First-principles data

Task: estimate the B2GP-PLYP-D3(BJ)//ωB97X-D3(BJ) result for the gas-phase dissociative electron attachment e⁻ + MoCp2(OMe) → MoCp(OMe)⁻ + Cp (remark: not checked against measurements; spin-contaminated; an electronic state is unsure).
Answer: 0 K thermochemical threshold energy 3.31 eV

Task: estimate the optB88-vdW//r2SCAN+rVV10 result for the reaction Mo(CO)6 → Mo(CO)5* + CO* at a full inhibitor layer of trimethoxy(propyl)silane (bound by Si(nPr)(OMe)3 → SiC5H13O2* + CH2O* + ½ H2; 2.0 per nm²), less one molecule per cell, on Mo (110), bare (1.54 nm² periodic slab model) (remark: not checked against measurements; from a constrained structure, not a true saddle; the inhibitors move aside, over an unknown barrier).
Answer: TS energy relative to separated reactants -4.81 eV and TS energy on the inhibited surface relative to that on the uninhibited surface, each at its best site -0.49 eV

Q: What does B2GP-PLYP-D3(BJ)//ωB97X-D3(BJ) give for the gas-phase dissociative electron attachment e⁻ + MoCp(NO) → MoCp + NO⁻ (remark: not checked against measurements; a ground state's spin is unsure)?
A: The 0 K thermochemical threshold energy is 3.19 eV.

Task: estimate the rev-vdW-DF2 result for adsorbed Al(CH3)2Cl on Al-terminated Al3Ti(110) (remark: an adsorbate has partly split; some starts fell apart, so it may be short-lived).
Answer: d(Al_ads–Ti_surf), shortest 2.93 angstrom, nearest-neighbor distance from adsorbate Al to surface Al 3.01 angstrom, d(Cl_ads–Al_surf), shortest 2.52 angstrom, Al–C bond distance in the adsorbate 2.00 angstrom and Al–Cl bond distance in the adsorbate 2.69 angstrom

Task: estimate the r2SCAN with HSE06 band edges result for Na on Zr's site in HfZrO4 (space group P21) (an ordered alloy) (remark: a further charge may be stable).
Answer: maximum stable charge state, q_max 0.00 e and lowest value of q among the stable charge states -3 e

Task: estimate the dielectric-dependent range-separated hybrid r2SCAN result for Ge substitutional at the Se site of freestanding single-layer InSe (remark: such values missed their lab check).
Answer: ε(0/1+) − Ev 0.77 eV, donor ionization energy (0/1+) 2.40 eV, position of the +1/0 defect transition level relative to E_vac -6.17 eV, acceptor ionization energy (1−/0) 2.08 eV, Ec − ε(1−/0) 1.10 eV and position of the 0/-1 defect transition level relative to E_vac -4.87 eV

Q: What does rev-vdW-DF2 give for the reaction AlH(CH3)2* → AlH(CH3)* + CH3* on Al/Sc-terminated Al3Sc(111) (remark: this method puts whole depositions too far uphill)?
A: The ΔE_rxn (species adsorbed separately) is -0.20 eV.

Task: estimate the ωB97M-V//ωB97X-D3(BJ) result for the gas-phase dissociative ionization e⁻ + Hdmamp → dmamp⁺ (rearranged) + H + 2 e⁻ (parent molecule: 1-dimethylamino-2-methyl-2-propanol, dmamp: 1-dimethylamino-2-methyl-2-propoxyl radical).
Answer: 0 K thermochemical threshold energy 9.10 eV